Crystal, Symmetry, System, Method, Remark, Surface formation energy [J/m²]
Al₅Cu₄Ni (010), "Cm, monoclinic", 4.1 Å thick film, r2SCAN, -, 1.54
NiFe, C2/m, "(100) surface, 16.4 Å film", CHGNet 0.3.0 (machine-learned potential), -, 1.10
Ga₄CdAs₄Se (112̄0), "R3m, rhombohedral", 8.2 Å thick film, MACE-MPA-0 (machine-learned potential), -, 0.46
Mn₂LaSi₂ (101), "I4/mmm, tetragonal", 7.5 Å thick film, SevenNet-0 (machine-learned potential), -, 1.26
B2 MgSc, Pm-3m, "(110) surface, 7.6 Å film", SevenNet-0 (machine-learned potential), -, 0.82
BiSbSe₃ (100), "Pnma, orthorhombic", 11.6 Å thick film, SevenNet-l3i5+D3(BJ) (machine-learned potential), -, 0.27
monoclinic AlGaO₃ (100), -, 11.9 Å thick film, LDA, doubtful: it includes the strain energy of another functional's geometry, 0.76
InB₂P₃ (100), "Imm2, orthorhombic", 3.4 Å thick film, LDA, doubtful: it includes the strain energy of another functional's geometry, 0.97
Al₂In₃As₂Sb₃ (100), "Imm2, orthorhombic", 4.4 Å thick film, PBE, -, 0.37
NiPdSi₂ (010), "P2₁/m, monoclinic", 6.8 Å thick film, PBE, -, 1.51
MoTiN (100), "I4̄m2, tetragonal", 8.4 Å thick film, optB88-vdW, doubtful: it includes the strain energy of another functional's geometry, 2.03
ordered Ga₀.₅Al₀.₅Sb (010), "Cm, monoclinic", 5.6 Å thick film, PET-OMat-S (machine-learned potential), -, 0.17
TlSe (101̄0), "P6₃/mmc, hexagonal", 13.5 Å thick film, PBE+D3(BJ), doubtful: it includes the strain energy of another functional's geometry, 0.24
ZnK₄P₂ (112̄0), "R3̄m, rhombohedral", 13.9 Å thick film, r2SCAN, -, 0.35
rock salt InN (001), -, 9.3 Å thick film, PET-OMAD-S (machine-learned potential), -, 0.84
Zn₂CdMgS₄ (010), "Cm, monoclinic", 9.8 Å thick film, r2SCAN, -, 0.49